Calculated properties

Within r2SCAN meta-GGA, Y<sub>4</sub>C<sub>7</sub> (space group P2<sub>1</sub>/c) is found to have a width of the hyperbolic energy window of 0.00 eV, a chroma of 3, a L* value of 68, a red–green coordinate a* of -1, a b* color value (+ yellow, − blue) of 3 and a total solar absorptance of a smooth, flat surface of 64 %. ZrGeSi (space group Cmcm) was studied in r2SCAN meta-GGA, where its density ρ equals 6.06 g/cm3, its decomposition energy ΔE<sub>d</sub> (compound minus competing phases) equals 6 meV/atom, its cohesive energy E<sub>c</sub> equals 5.39 eV per atom and its DOS(E<sub>F</sub>) equals 0.20 per eV per atom. Within r2SCAN meta-GGA, Bi(C<sub>2</sub>O<sub>4</sub>)F (space group C2/m) is found to have a net spin moment of 0.00 μB per atom. NaN<sub>3</sub> (space group R-3m) was studied in HSE06 hybrid DFT (remark: without LO-TO splitting), where its highest Γ-point phonon frequency equals 2232 1/cm. GeH<sub>2</sub> (space group Cmcm) was studied in r2SCAN+rVV10, where its E<sub>f</sub> equals 0.11 eV per atom. CaZn<sub>2</sub>P<sub>2</sub> (space group P-3m1) was studied in r2SCAN meta-GGA, where its mean effective mass m* of the heavier charge carrier equals 0.38 mₑ. Within the Wannier-Mott model (on r2SCAN's masses and permittivity), AgZn<sub>4</sub>Te<sub>4</sub>Br (space group R3m) is found to have an exciton Bohr radius (Wannier-Mott model) of 40.5 angstrom and a Wannier-Mott exciton binding energy of 0.025 eV. SrGa<sub>2</sub>AsH<sub>2</sub> (space group Cm) was studied in r2SCAN meta-GGA, where its theoretical Kane energy parameter of the lowest vertical band-to-band transition equals 12.59 eV and its theoretical blueshift of the optical absorption onset from the electronic band gap equals 0.06 eV.